DFT results

Calculations on Li in an interstitial position in As2Se3 (arsenic selenide) [C2/m, #12] with r²SCAN+rVV10 yield a Q_Bader(Li), q = +1 of 0.89 e.
With DFT (r2SCAN), we obtain for Li on Hf's site in HfZrO4 [P21] (an ordered alloy) a Q_Bader(Li), q = +1 of 0.91 e, a Q_Bader(Li), q = 0 of 0.91 e, a Q_Bader(Li), q = -1 of 0.91 e and a Q_Bader(Li), q = -3 of 0.92 e.